1. MgCdS2 (F-43m): r2SCAN with spin-orbit coupling split-off energy of the valence edge in r2SCAN 0.055 eV, spin splitting at the valence edge in r2SCAN 1 meV, spin splitting at the conduction edge in r2SCAN 0.000 meV, Rashba coefficient of the conduction edge in r2SCAN 0.00 eV Å, valley splitting of the valence edge in r2SCAN 0.000 meV
2. rock-salt strontium monotelluride: r2SCAN with spin-orbit coupling split-off energy of the valence edge in r2SCAN 0.846 eV, spin splitting at the valence edge in r2SCAN 0.000 meV, Rashba coefficient of the valence edge in r2SCAN 0.00 eV Å, spin splitting at the conduction edge in r2SCAN 0.000 meV, Rashba coefficient of the conduction edge in r2SCAN 0.00 eV Å
3. LiScTe2 (R-3m): r2SCAN with spin-orbit coupling split-off energy of the valence edge in r2SCAN 0.940 eV, spin splitting at the valence edge in r2SCAN 0.000 meV, Rashba coefficient of the valence edge in r2SCAN 0.00 eV Å, spin splitting at the conduction edge in r2SCAN 0.000 meV, Rashba coefficient of the conduction edge in r2SCAN 0.00 eV Å
4. Rb2NiBr6 (Fm-3m): r2SCAN with spin-orbit coupling split-off energy of the valence edge in r2SCAN 0.282 eV, spin splitting at the valence edge in r2SCAN 0.000 meV, Rashba coefficient of the valence edge in r2SCAN 0.00 eV Å, spin splitting at the conduction edge in r2SCAN 0.000 meV, Rashba coefficient of the conduction edge in r2SCAN 0.00 eV Å